{"compound": "baddeleyite-type hafnium oxide", "system": "pair made of an Al-on-Hf substitution and a W-on-Hf substitution, charge -1, spin 1, about C1 symmetry", "method": "DD-PBE0 on HSE06 geometries", "net spin on all the Al atoms [electrons]": 0.01, "net spin on all the Hf atoms [electrons]": 0.06, "net spin on all the O atoms [electrons]": 0.43, "net spin on all the W atoms [electrons]": 1.51}
{"compound": "alpha-alumina", "system": "pair made of a Ca-on-Al substitution and an Y-on-Al substitution, charge 0, spin 1/2, about C1 symmetry", "method": "HSE06", "net spin on all the Al atoms [electrons]": -0.02, "net spin on all the Ca atoms [electrons]": 0.00, "net spin on all the O atoms [electrons]": 1.01, "net spin on all the Y atoms [electrons]": 0.01}
{"compound": "h-boron nitride", "system": "pair made of an Al-on-B substitution and a N antisite on the B site, at the measured lattice, charge -1, spin 1/2, about C1 symmetry", "method": "PBEsol on HSE06 geometries", "remark": "this charge is never the stable one; a lower, rearranged state exists", "net spin on all the Al atoms [electrons]": 0.23, "net spin on all the B atoms [electrons]": 0.48, "net spin on all the N atoms [electrons]": 0.28}
{"compound": "2H-aluminum nitride", "system": "pair made of a Ti-on-Al substitution and an Y-on-Al substitution, charge 0, spin 1/2, about Cs symmetry", "method": "PBEsol on HSE06 geometries", "net spin on all the Al atoms [electrons]": 0.09, "net spin on all the N atoms [electrons]": 0.15, "net spin on all the Ti atoms [electrons]": 0.71, "net spin on all the Y atoms [electrons]": 0.05}